Simulation summary

crystal & system & functional & remark & ¹⁷O quadrupolar coupling constant C_Q [MHz] \\
\hline
amorphous InGaZnO$_{4}$ with a low mass density of 4.75 g cm⁻³ & O atom (bonded to 1 In and 3 Zn; 3.09 Å from the defect) at interstitial H (charge -1; as H on metal; nearest metals In at 1.9 Å, In at 1.9 Å, Ga at 3.2 Å, Ga at 3.2 Å and Zn at 3.3 Å) & LAK on r2SCAN geometries & such values missed their lab check; a learned potential made the glass; usually not the lowest form at this charge; includes a lasting rearrangement of the glass & 2.73 \\